| formula | method | remark | log10 of the forward rate constant in s⁻¹ (200 °C) | log10 of the forward rate constant in s⁻¹ (300 °C) | log10 of the forward rate constant in s⁻¹ (400 °C) |
|---|---|---|---|---|---|
| bond scission in adsorbed Si2H6 to give 2 SiH3* on Cu(111) | harmonic transition-state theory on r2SCAN+rVV10//rev-vdW-DF2 | the same calculation in rev-vdW-DF2 missed its lab check on barriers; an adsorbate has partly split; it probably has a faster way to split | 12.0 | 12.2 | 12.3 |